{"compound": "a 6-atom Ta cluster on bare Si(100), with buckled dimers (p(2×2))", "system": "lowest form found, unreacted with the surface", "method": "PBEsol", "remark": "the same calculation in r2SCAN+rVV10 missed its lab check; an atom lies within the surface; a larger cell may hold a lower, longer shape; rests on an intact structure that is metastable against reacting with the surface; the flat form isn't level", "formation energy per atom relative to the bulk metal [eV]": 0.94, "E_bind per atom, free-atom reference (positive = stable) [eV]": 8.00, "splitting energy into 4-atom + 2-atom adsorbed clusters [eV]": 1.88, "splitting energy into 3-atom + 3-atom adsorbed clusters [eV]": 2.84}
{"compound": "Cu_5/SiO2(101) (α-cristobalite, 2.4 OSiMe3 nm⁻², 2.4 OH nm⁻²)", "system": "lowest-energy geometry found, no chemical reaction with the support", "method": "PBEsol", "remark": "the same calculation in r2SCAN+rVV10 missed its lab check; may include a change of the surface itself; an atom lies within the surface", "formation energy per atom relative to the bulk metal [eV]": 1.82, "E_bind per atom, free-atom reference (positive = stable) [eV]": 2.26, "splitting energy into 3-atom + 2-atom adsorbed clusters [eV]": 1.65}
{"compound": "adsorbed cobalt cluster of 6 atoms on clean monoclinic HfO2(-111)", "system": "lowest-energy geometry found, no chemical reaction with the support", "method": "rev-vdW-DF2", "remark": "the same calculation in r2SCAN+rVV10 missed its lab check; a cluster changed between flat and heaped in this method; the flat form isn't level", "formation energy per atom relative to the bulk metal [eV]": 1.73, "E_bind per atom, free-atom reference (positive = stable) [eV]": 3.44, "splitting energy into 4-atom + 2-atom adsorbed clusters [eV]": 2.23, "splitting energy into 3-atom + 3-atom adsorbed clusters [eV]": 2.12}